HSE predicts that monoclinic ThB₄O₈ (C2/m, monoclinic) has a formation energy per atom of -2.83 eV atom⁻¹.
r²SCAN gives tetragonal TaNb₂Sn (P4/nmm, tetragonal) (treated as non-magnetic) a formation energy per atom of 0.00 eV atom⁻¹.
r2SCAN-L predicts that orthorhombic TiRh₃Al₂ (Cmmm, orthorhombic) has a formation energy per atom of -0.99 eV atom⁻¹.
r2SCAN+rVV10 predicts that orthorhombic SrCaSi (Pnma, orthorhombic) has a formation energy per atom of -0.56 eV atom⁻¹.
GGA-PBEsol predicts that cubic CaTl₃ (Pm3̄m, cubic) has a formation energy per atom of -0.29 eV atom⁻¹.
GGA-PBEsol predicts that orthorhombic zirconium diarsenide (Pnma, orthorhombic) has a formation energy per atom of -0.93 eV atom⁻¹.
r²SCAN gives cubic LiBaSrOsO₆ (F4̄3m, cubic) a formation energy per atom of -2.25 eV atom⁻¹.
r²SCAN gives tetragonal Mo₄Pd₃ (I4/mmm, tetragonal) (treated as non-magnetic) a formation energy per atom of 0.02 eV atom⁻¹.
r²SCAN predicts that orthorhombic Ta₉Zn (Cmmm, orthorhombic) has a formation energy per atom of 0.02 eV atom⁻¹.
r²SCAN predicts that monoclinic ordered GeTe₀.₅Se₀.₅ (P2/m, monoclinic) has a formation energy per atom of -0.14 eV atom⁻¹.
r²SCAN predicts that rhombohedral ScTiNb₂C₃N (R3m, rhombohedral) has a formation energy per atom of -1.10 eV atom⁻¹.
r²SCAN gives Ir5Be3Si2 (R-3m) a formation energy per atom of -0.75 eV atom⁻¹.
HSE gives triclinic SrMn₃InAl₇Te₁₆ (P1, triclinic) a formation energy per atom of -0.67 eV atom⁻¹.
r2SCAN+rVV10 predicts that rhombohedral Sc₃CNCl₂ (R3m, rhombohedral) has a formation energy per atom of -1.93 eV atom⁻¹.
r²SCAN predicts that tetragonal InTaN₂ (P4/nmm, tetragonal) has a formation energy per atom of -0.52 eV atom⁻¹.
r²SCAN gives ScPt7 (I4/mmm) a formation energy per atom of -0.57 eV atom⁻¹.